Compound; Space group; Case; Theory; Remark; Result
Sc8P3S4O; R-3m; As substituting for P, 1 in 6; HISS; -; density of states within about 0.4 eV of the Fermi level 0.309 states/eV per atom
SrNiH₆(112̄0) slab; R3̄m; 4.7 Å thick film; DFT (PBEsol); -; ionization energy 5.40 eV
InGa₂Al₃P₆; C2; -; DFT-LDA; -; hole mass (harmonic mean over directions) 0.257 m_e
Hf₄MnFe₃(110) slab; P4/mmm; 4.4 Å thick film; DFT (PBEsol); -; work function 4.05 eV
FeGe₂; P4₂/mnm; -; DFT (PBEsol); -; "reflectance at 589 nm 44.11 %; refractive index at 589 nm 4.537; refractive index at 193 nm 1.157; extinction coefficient at 193 nm 2.603"
LaYMn4Si4; P4/mmm; V substituting for Mn, 1 in 12; MACE-MPA-0 (machine-learned potential); -; substitution energy 0.38 eV
CaRhN(110) slab; P4/mmm; 10.1 Å thick film; DFT (r2SCAN); -; "mean distance to the nearest neighbour 2.084 Å; distance between the film's outermost nuclei 7.581 Å; shortest distance between two atoms 1.873 Å"
Ag₃CuZn₁₂; P4/mmm; substitutional Hg impurity at the Ag site (Hg_Ag) (site 2 of 2), 16.7% Hg doping; DFT (r2SCAN); doubtful: the k-mesh, or the interpolation on it, may be too coarse; density of states within about 0.4 eV of the Fermi level 0.283 states/eV per atom